| Compound | Symmetry | System | Functional | Remark | c [Å] |
|---|---|---|---|---|---|
| monoclinic barium bismuth oxide | #12 | nitrogen-for-oxygen substitution (N(O)) (3-fold site), 16.7% N substitution | DFT-r2SCAN | doubtful | 6.193 |